Computed values

When the reaction O-H* + Hf(NMe2)4 → O-Hf(NMe2)3* + HNMe2 (Hf(NMe2)4 = tetrakis(dimethylamido)hafnium) at a full inhibitor layer of acetylacetone (enol) (bound by Hacac + OH* → C5H7O2* + H2O; 3.3 per nm²) on amorphous HfO2 film surface with an areal OH density of 6.7/nm² (1.19 nm² cell, gas at 10 Pa) is calculated with transition-state theory on rev-vdW-DF2//r²SCAN+rVV10 (remark: not checked against measurements; a surface atom is drawn up, over an unknown barrier; from a constrained structure, not a true saddle; one patch of a glass that a learned potential made; the top may be a constrained point on the way into the layer; the true top may be higher; with estimated vibrations), the base-10 logarithm of the unimolecular rate constant from the adsorbed state in s⁻¹ at 250 °C is -10.9.
When H2O adsorbed on a full inhibitor layer of methanesulfonic acid (bound by MeSO3H + OH* → CH3SO3* + H2O; 3.4 per nm²) on amorphous SiO2 with 4.1 OH per nm² (1.45 nm² cell, gas at 10 Pa) is calculated with transition-state theory on r²SCAN+rVV10 (remark: this method missed its lab check on layers' densities and losses; one patch of a glass that a learned potential made; the slab has a lower form), the log10 θ_eq of the intact molecule at 250 °C, neglecting reactions is -5.8.
When an O atom (bonded to 1 In, 1 Ga and 1 Zn at 1.82 to 2.09 Å) in amorphous In-Ga-Zn-O (In:Ga:Zn = 1:3:2) (defect-free, quenched sample 2) is calculated with r²SCAN with semicore states (remark: such values missed their lab check; a learned potential made the glass), the ¹⁷O quadrupole coupling C_Q (eQV_zz/h) is 5.31 MHz.
We ran transition-state theory on RPBE//r²SCAN+rVV10 on the reaction 2 N (adatoms) → N2(g) (desorption of a group V dimer) at two adatoms in neighbouring hollows (bare N and bare N) on clean GaN(0001) with N adatoms (not counting the cost of moving one adatom there from the 2×2 pattern, 1.05 nm² cell) (remark: not checked against measurements; a spin crossing wasn't calculated; its electronic state is in doubt) and found that its log10 k (k in s⁻¹) at 700 °C is 1.8, its log10 k (k in s⁻¹) at 900 °C is 3.8 and its log10 k (k in s⁻¹) at 1100 °C is 5.3.
When a C atom (in C9H15Pt; bonded to 3 H and Pt; C-Pt 2.05 Å) of the adsorbed product of the step Pt(MeCp)Me3 → C9H15Pt* + H* (Pt(MeCp)Me3 dissociates at a C-H bond of the ring's methyl) on bare Ir(111) (coverage 0.98 per nm²) is calculated with r²SCAN ΔSCF on r²SCAN+rVV10 geometries (remark: not checked against measurements; the product may have lower forms), the initial-state part of the C 1s shift (relative to C bonded to 3 H and Pt in gaseous Pt(MeCp)Me3, after adding the adsorbate-free surface's work function) is 2.25 eV.
When YPb3 (Pm-3m) (r2SCAN structure) is calculated with r²SCAN + Boltzmann transport with a constant relaxation time (remark: this method missed its lab check on Hall coefficients for a constant mean free path), the ordinary Hall effect (OHE) coefficient at 295 K (weak field, negative for electrons) is 0.481 ×10⁻¹⁰ m³/C.
We ran binary-encounter-Bethe (BEB) theory on Hartree-Fock orbitals with an ωB97M-V threshold on gaseous Zr(NEtMe) (name: (ethylmethylamido)zirconium) (remark: not checked against measurements; Hartree-Fock's electronic state may differ from DFT's; a ground state's spin is unsure) and found that its electron collisional ionisation rate coefficient in a Maxwellian plasma with kT_e = 2 eV is 3.3e-15 m³/s, its electron collisional ionisation rate coefficient in a Maxwellian plasma with kT_e = 3 eV is 1.3e-14 m³/s, its electron collisional ionisation rate coefficient in a Maxwellian plasma with kT_e = 5 eV is 4.6e-14 m³/s and its electron collisional ionisation rate coefficient in a Maxwellian plasma with kT_e = 10 eV is 1.6e-13 m³/s.
We ran transition-state theory on ωB97M-V//r²SCAN+rVV10 on the ligand transfer F* + SiCl3(CH3) → Cl* + SiFCl2(CH3), which hands Cl to a top Zn atom (originally bonded to 4 F and 1 O) on fluorinated wurtzite ZnO(10-10), with 11.9 F per nm² (1.34 nm² cell) (remark: r2SCAN+rVV10 missed its lab check on barriers; the surface is metastable, as it has a lower form) and found that its lg(r/s⁻¹) per free surface site at 150 °C, starting from the gas at a pressure of 1 Torr is -0.2, its lg(r/s⁻¹) per free surface site at 250 °C, starting from the gas at a pressure of 1 Torr is -0.1, its lg(r/s⁻¹) per free surface site at 350 °C, starting from the gas at a pressure of 1 Torr is 0.0, its log10 k (k in s⁻¹) at 150 °C, starting from the adsorbed state is 4.8, its log10 k (k in s⁻¹) at 250 °C, starting from the adsorbed state is 6.1 and its log10 k (k in s⁻¹) at 350 °C, starting from the adsorbed state is 7.0.
When Ti at the coincidence interface of Mo(110) with Ti-terminated TiN(111) (substituting on the most compressed Mo site, one solute atom per 0.98 nm², matched at 14:13 surface cells, rotated by 0.8°, TiN strained by 0.2% and -2.7%) is calculated with r²SCAN (remark: not checked against measurements; an idealized interface, with no sites tried inside the TiN), the segregation energy ΔE_seg from a bulk Mo substitutional site (negative if bound) is 0.16 eV.
When the reaction SbH3(g) → SbH2* + H* (dissociative adsorption) at the two atoms of one dimer (bare Ge and bare Ge) on clean Si(001)-2×1 (2.36 nm² cell) is calculated with HSE06-D3(BJ)//r²SCAN+rVV10 (remark: r2SCAN+rVV10 missed its lab check on barriers; a barrierless path may exist), the energy barrier measured from the adsorbed state is 0.74 eV, the TS energy vs. separated reactants is -0.40 eV and the barrier for the reverse reaction is 1.81 eV.
We ran r²SCAN+rVV10 on rescaled rev-vdW-DF2 geometries on Mo in place of one Ni atom 1.7 Å below the Ni/Si-terminated NiSi(111) surface (axes b < a < c) (remark: the same calculation in rev-vdW-DF2 missed its lab check on pure metals) and found that its substitution energy of Mo for Ni relative to solid Mo and ferromagnetic bulk Ni is 1.48 eV and its energy of segregation from the corresponding site 4.0 Å deep to this site (negative if favorable) is -0.04 eV.
When the reaction SiHI3* → SiI3* + H* on Si-terminated tetragonal WSi2(112) is calculated with rev-vdW-DF2 (remark: further bonds break past the saddle), the Si-H bond length in the transition state (breaking bond) is 1.62 angstrom, the magnitude of the imaginary frequency at the transition state in the rigid-slab approximation is 207 1/cm, the Bader charge on the adsorbate in the transition state (net) is -0.19 e and the E_ZPE(TS) − E_ZPE(IS) is -0.10 eV.
We ran r²SCAN on a Zn atom (bonded to 4 O; 3.99 Å from the defect) (the higher in shift of 2 such) at an O vacancy holding one H (charge -1; as H on metal; the missing O was bonded to 1 In and 3 Zn; nearest metals Zn at 1.5 Å, Zn at 1.7 Å, Zn at 1.8 Å, Zn at 2.6 Å and Zn at 2.9 Å) in amorphous indium zinc oxide with an atomic In:Zn ratio of 1:3 (remark: not checked against measurements; a learned potential made the glass; metals trap two of the electrons, and in HSE06 such forms are almost never as stable as charge +1; without the cell's charged background, about 0.2 eV higher per unit of positive charge; with the core hole its sign may differ) and found that its Zn 1s binding energy shift in the initial-state approximation, relative to the Zn mean in the pristine film is -0.11 eV and its Zn 1s BE shift (initial state only, same atom, defective minus pristine) is 0.01 eV.
We ran r²SCAN+rVV10 on initially bare Mo(110), after adsorbing 10.7 S per nm² (0.84 nm² cell) (remark: this method missed its lab check on level shifts) and found that its electron work function is 5.25 eV and its work-function difference, modified minus unmodified surface is 0.59 eV.
When the reaction Be (adatom) + Al (top layer) → Be (top layer) + Al (adatom) (an adatom's exchange into the top layer) on clean AlN(11-20) (1.07 nm² cell) is calculated with r²SCAN+rVV10 (remark: not checked against measurements), the energy of the products relative to the reactants is -0.45 eV.
When a free-standing rock-salt (Fm-3m) MgO(210) slab with 11 cation layers (bare) is calculated with r²SCAN+rVV10 (remark: not checked against measurements), the surface stress σ_s parallel to the 4.19 Å side of the cell (+ tensile, − compressive) is 4.90 N/m, the surface stress f_⊥ (perpendicular to the 4.19 Å cell edge, positive for tension) is -1.78 N/m and the unsigned shear surface stress along the cell's 4.19 Å side is 0.00 N/m.